ZrTh$_{6}$CeO$_{16}$ (R$\bar{3}$m, No. 166) by r2SCAN -> bulk modulus B$_{0}$ 201 GPa
Pb$_{26}$CsHSe$_{26}$ (Fm$\bar{3}$m, No. 225) by r2SCAN -> bulk modulus B$_{0}$ 47 GPa
CrTi2N3 (Immm) by r2SCAN -> bulk modulus B$_{0}$ 275 GPa
Bi$_{4}$LaCs$_{5}$Te$_{10}$ (C2/m, No. 12) by r2SCAN+rVV10 -> bulk modulus B$_{0}$ 29 GPa
Lu5Ge3 (I4/mcm) by r2SCAN -> bulk modulus B$_{0}$ 74 GPa
Sn$_{4}$Ta$_{3}$Hf$_{6}$C$_{6}$ (R$\bar{3}$m, No. 166) by r2SCAN -> bulk modulus B$_{0}$ 170 GPa
VTiO$_{4}$ (C2/m, No. 12) by r2SCAN -> bulk modulus B$_{0}$ 180 GPa
VBO$_{4}$ (I$\bar{4}$, No. 82) by r2SCAN+U+rVV10 -> bulk modulus B$_{0}$ 22 GPa
Mg5Zn3WSi3O17 (P1) by r2SCAN -> bulk modulus B$_{0}$ 88 GPa
ordered Ta$_{0.5}$Nb$_{0.5}$C (R$\bar{3}$m, No. 166) by r2SCAN -> bulk modulus B$_{0}$ 325 GPa
Ti$_{8}$Mn$_{6}$O$_{25}$ (Pm$\bar{3}$m, No. 221) by r2SCAN+rVV10 -> bulk modulus B$_{0}$ 120 GPa
Ga$_{12}$PdY$_{4}$ (Im$\bar{3}$m, No. 229) by r2SCAN -> bulk modulus B$_{0}$ 86 GPa
Ti7V2PbSnC8 (P3m1) by r2SCAN -> bulk modulus B$_{0}$ 145 GPa
Pd$_{6}$AgYO$_{8}$ (Pm$\bar{3}$, No. 200) by r2SCAN -> bulk modulus B$_{0}$ 188 GPa
V$_{3}$CrZn$_{4}$Mg$_{24}$O$_{32}$ (C2/m, No. 12) by r2SCAN+U -> bulk modulus B$_{0}$ 172 GPa
MnCaSiO$_{5}$ (C2/c, No. 15) by r2SCAN -> bulk modulus B$_{0}$ 149 GPa
Ba3Pd2Te (Cmmm) by r2SCAN+rVV10 -> bulk modulus B$_{0}$ 27 GPa
Be4Ga5Al3O16 (P-1) by r2SCAN -> bulk modulus B$_{0}$ 226 GPa
ferric titanate (Cmc2$_{1}$, No. 36) by r2SCAN+U -> bulk modulus B$_{0}$ 190 GPa
Al$_{8}$Tc$_{9}$Ge$_{10}$ (I4mm, No. 107) by PBEsol -> bulk modulus B$_{0}$ 188 GPa
stannite Cu2ZnSiTe4 (I-42m) by r2SCAN -> bulk modulus B$_{0}$ 57 GPa
Ca4Th3Sn2As8 (R-3m) by r2SCAN+rVV10 -> bulk modulus B$_{0}$ 60 GPa
Ni2IrPt (P4/mmm) by r2SCAN -> bulk modulus B$_{0}$ 255 GPa
GaIr$_{2}$ (Pbam, No. 55) by r2SCAN -> bulk modulus B$_{0}$ 284 GPa
KHf3N4 (R-3m) by r2SCAN -> bulk modulus B$_{0}$ 164 GPa
InLa$_{4}$RbTe$_{4}$ (C2/m, No. 12) by r2SCAN+rVV10 -> bulk modulus B$_{0}$ 40 GPa
Ta3Nb4B4C4 (Immm) by r2SCAN -> bulk modulus B$_{0}$ 305 GPa
Ag2MgSiO4 (Pc) by r2SCAN+rVV10 -> bulk modulus B$_{0}$ 109 GPa
Pb$_{3}$Ge$_{2}$O$_{10}$ (C2/m, No. 12) by r2SCAN -> bulk modulus B$_{0}$ 167 GPa
Be$_{5}$Pd$_{2}$Rh$_{4}$ (I4/mmm, No. 139) by r2SCAN -> bulk modulus B$_{0}$ 210 GPa
Y$_{4}$Pb$_{3}$O$_{12}$ (P$\bar{1}$, No. 2) by r2SCAN -> bulk modulus B$_{0}$ 147 GPa
HfPb$_{3}$O$_{8}$ (P2, No. 3) by r2SCAN -> bulk modulus B$_{0}$ 138 GPa